Task: estimate the harmonic transition-state theory on rev-vdW-DF2 result for HCOOH* dissociation to HCOO* + H* on O/Ru(0001) with 5.9 O atoms/nm² (slab area 1.02 × 10⁻¹⁴ cm² per cell) (remark: this method missed its lab check on clean surfaces' barriers; any barrier to entering the layer is left out).
Answer: log10 of the reaction probability per collision from the gas (300 °C, if the layer doesn't block it) 0.0

Q: What does HSE06 on r²SCAN geometries give for an In atom (bonded to 6 O; 2.44 Å from the defect) at interstitial H (charge -1; as a hydroxyl; nearest metals In at 2.4 Å, In at 2.6 Å, In at 2.8 Å, In at 2.8 Å and In at 3.5 Å) in amorphous In-Ga oxide (In:Ga = 3:1) (remark: such values missed their lab check, which had only other elements; a learned potential made the glass; it may ionize in a larger cell; metals trap two of the electrons, and in HSE06 such forms are almost never as stable as charge +1; includes a lasting rearrangement of the glass)?
A: The quadrupole coupling C_Q of ¹¹⁵In is -147 MHz.

Q: What does GGA-PBEsol give for Cu diffusion along the Σ13 (510)[001] symmetric tilt grain boundary in fcc Al (remark: the same calculation in r2SCAN missed its lab check)?
A: The migration barrier of the pair of substitutional Cu and a vacancy on Al sites (along [001]) is 0.85 eV, the migration barrier of the pair of substitutional Cu and a vacancy on Al sites (along [1-50]) is 1.37 eV and the migration barrier of the Cu interstitial or interstitialcy (along [001]) is 0.32 eV.

Q: What does DD-r²SCAN give for N on O's site in ZrSiO4 (I41/amd) (net spin 2 μB at charge +3 and 1 μB at charge +2, in a metastable form at charge +2) (remark: one charge is never the lowest (negative U); the same atoms are lower as another defect; one vibration describes it poorly; such barriers missed their lab check, and real ones can be far lower)?
A: The Marcus capture barrier (electron capture at charge +3) is 1.52 eV, the classical capture barrier from the configuration-coordinate curves (hole capture at charge +2) is 0.10 eV and the Marcus capture barrier (hole capture at charge +2) is 0.04 eV.

Task: estimate the RPBE//rev-vdW-DF2 result for SiI3 adsorbed on Mo/Si-terminated tetragonal MoSi2(110) (remark: the same calculation in rev-vdW-DF2 missed its lab check).
Answer: formation energy (against HI(g), SiH4(g) and H2(g)) -3.35 eV

Task: estimate the GGA-PBEsol result for the band of the Si-O stretch of OH bonded to Si (mixed with the motion of the slab's own bonds; the higher in wavenumber of 2 such; 2 modes per cell) at the reacting site after the step O-SiMe3* + SiH2Cl2 → O-SiH2Cl* + SiMe3Cl (earlier: SiMe3(NMe2) binds at O-H and loses NMe2 as HNMe2) on hydroxylated α-cristobalite SiO2(101) (single silanols, 4.9 OH/nm²) (computational cell 1.6 nm² in area) (remark: not checked against measurements; the product may have lower forms; rough, from few k-points).
Answer: infrared intensity (per cell, summed over both in-plane directions) 67 km/mol

Q: What does HSE give for a Cu substitutional on Hf (CuHf) in hafnon (hafnium orthosilicate) (charge 0, spin 3/2, about Cs symmetry, nucleus: O with 1 Si at 1.67 Å and 1 Hf at 2.15 Å, 2.88 Å from the atom with the most spin) (remark: a lower, rearranged state exists; the ground state is unsure)?
A: The net p spin on the atom (in its PAW sphere) is 0.613 electrons.

Q: What does detailed balance with unit sticking on RPBE//rev-vdW-DF2 give for atomic I adsorbed on Al/Cu-terminated θ-CuAl2(101) (remark: the same calculation in rev-vdW-DF2 missed its lab check on binding energies)?
A: The log10 of the desorption rate constant in s⁻¹ (200 °C) is -11.2, the log10 of the desorption rate constant in s⁻¹ (300 °C) is -6.8 and the log10 of the desorption rate constant in s⁻¹ (400 °C) is -3.7.

Q: What does r²SCAN+rVV10//rev-vdW-DF2 give for the reaction ZrCp2Cl2* + H* → ZrCpCl2* + CpH* on Al-terminated D023-ZrAl3(110) (remark: the same calculation in rev-vdW-DF2 missed its lab check; a lower path, on which other bonds change too, may exist; only an estimate, as no saddle converged)?
A: The activation barrier from the separately adsorbed reactants is 1.73 eV.

Task: estimate the r²SCAN result for an O atom (bonded to 3 Ga; 2.85 Å from the defect) at an O vacancy holding one H (charge -1; as H on metal; the missing O was bonded to 2 In and 1 Ga; nearest metals In at 1.9 Å, In at 1.9 Å, Ga at 1.9 Å, In at 3.3 Å and Ga at 3.5 Å) in non-crystalline In-Ga oxide of metal composition In:Ga = 1:2 (remark: such values missed their lab check; a learned potential made the glass; metals trap two of the electrons, and in HSE06 such forms are almost never as stable as charge +1).
Answer: quadrupole coupling C_Q of ¹⁷O 4.75 MHz and field-gradient asymmetry η 0.71

Q: What does rev-vdW-DF2 give for a single chlorine atom adsorbed on a suspended SnO monolayer (remark: one charge is never the lowest in HSE06 (negative U); such values missed their lab check)?
A: The transition level above valence band (+1/0) is 1.20 eV, the transition level below conduction band (+1/0) is 1.85 eV, the transition level relative to the vacuum level (+1/0) is -4.38 eV, the transition level above valence band (0/-1) is 0.82 eV, the transition level below conduction band (0/-1) is 2.22 eV and the transition level relative to the vacuum level (0/-1) is -4.76 eV.

Q: What does r²SCAN give for an O atom (bonded to 1 In and 3 Zn; 3.68 Å from the defect) at interstitial H (charge +1; as a hydroxyl; nearest metals Zn at 2.2 Å, Zn at 2.3 Å, Zn at 2.5 Å, Zn at 2.7 Å and Zn at 2.7 Å) in non-crystalline In-Zn oxide of metal composition In:Zn = 1:3 (remark: such values missed their lab check; a learned potential made the glass)?
A: The quadrupole coupling C_Q of ¹⁷O is 3.31 MHz and the field-gradient asymmetry η is 0.18.

Q: What does harmonic transition-state theory on optB88-vdW//rev-vdW-DF2 give for the reaction SiH3N(CH3)2* → SiH2N(CH3)2* + H* on Si-terminated C54-TiSi2(111) precovered with 4.4 CH3CH(CH3)O per nm² (1.36 nm² cell) (remark: the same calculation in rev-vdW-DF2 missed its lab check on clean surfaces' barriers; the surface itself rearranges; the layer rearranges into a lower form than its reference; an adsorbed state may be short-lived; it may split as it lands; the layer has a lower arrangement that the search missed; counts from the reactant's rearranged layer; the top may be too high, as its layer is in a higher form than the reactant's; the search may have missed a lower arrangement of the layer; may be too fast, as any rise to the separated fragments isn't counted)?
A: The log10 of the forward rate constant in s⁻¹ (200 °C) is -7.2, the log10 of the forward rate constant in s⁻¹ (300 °C) is -4.1 and the log10 of the forward rate constant in s⁻¹ (400 °C) is -1.9.

Task: estimate the HSE result for V_O in a-In-W-Zn-O (In:W:Zn = 3:1:2) (site-averaged (3 sites), O site coordinated by 3 In + 1 Zn) (remark: a learned potential made the glass; not checked against measurements).
Answer: lowest single-hop barrier (charge +2, the vacancy moves) 0.55 eV

Task: estimate the r²SCAN + harmonic transition-state theory result for a Si dangling bond back-bonded to three C atoms near the SiO2/4H-SiC(11-20) interface (0.8 Å into the 4H-SiC from interface 1, total charge 0, reaction: Si-H + H′2 → Si-H′ + HH′) (remark: one path at one site in one model; an end point may not be fully relaxed; only H's modes are counted; no tunnelling; the same calculation in HSE06 missed its lab check).
Answer: kinetic isotope effect on the forward rate, hydrogen over deuterium (at 125 °C) 1.8 and kinetic isotope effect on the forward rate, hydrogen over deuterium (at 400 °C) 1.9

Task: estimate the PBE0-D4//rev-vdW-DF2 result for gaseous Bi2Br6 in the saturated vapor over solid BiBr3 (layered structure, space group C2/m, 2 formula units per primitive cell) (remark: the same calculation in rev-vdW-DF2 missed its lab check on differences between like compounds; melting and decomposition are ignored).
Answer: mole fraction (at the temperature where the vapor pressure is 1 Torr) 2.1e-05